First-principles data

Within r²SCAN, Nb2Te3 (C2/m) (remark: doubtful: it includes the strain energy of another functional's geometry) is found to have a formation energy of -0.5 eV/atom.
Within AM05, a (10-11) film of Co2PdNi2 (about 9 Å thick (on the ordered crystal's own axes), with Ru for the outermost Pd) is found to have a density of states within about 0.2 eV of the Fermi level of 1.344 states/eV per atom, a spin polarisation near the Fermi level of -57.95 % and a largest spin moment on one atom of 1.911 μB.
The (100) surface of CoNi2Cu (I4/mmm) (7.0 Å film) was studied in mTASK, where its density of states within about 0.2 eV of the Fermi level equals 0.724 states/eV per atom, its spin polarisation near the Fermi level equals -66.09 % and its largest spin moment on one atom equals 2.215 μB.
The (100) surface of Np2Pd2In (P4/mbm) (7.5 Å film) was studied in PBEsol+SOC (remark: not the ground state), where its net magnetic moment equals 1.5 μB/atom.